DFT results

| Formula | Space group | Functional | Remark | Result |
|---|---|---|---|---|
| monoclinic Al5MnEr6O18 | P2_1, #4 | r²SCAN0 | 4f moments left out; the magnetic order is undecided | net spin moment 0.13 Bohr magnetons per atom |
| cubic Hf3Mg2O8 | P4_332, #212 | DFT-r2SCAN | - | ρ 7.09 g cm⁻³; energy relative to the most stable decomposition products 82 meV per atom; cohesive energy of the solid 6.94 eV per atom |